Computed values

Ag3SbSe2S2 (C2, No. 5) was studied in a fit to the RPA's screening (on r²SCAN's bands), where its inverse range of the screening equals 1.23 Å⁻¹.
Within a fit to the RPA's screening (on r²SCAN's bands), Ca3CdZnAs2S2 (P2_1/m, No. 11) is found to have an inverse range of the screening of 1.24 Å⁻¹.
Within a fit to the RPA's screening (on r²SCAN's bands), In3AlN4 (Pmn2_1, No. 31) is found to have an inverse range of the screening of 1.33 Å⁻¹.
Within a fit to the RPA's screening (on r²SCAN's bands), LiCa2YMg2S6 (C2/m, No. 12) is found to have an inverse range of the screening of 1.28 Å⁻¹.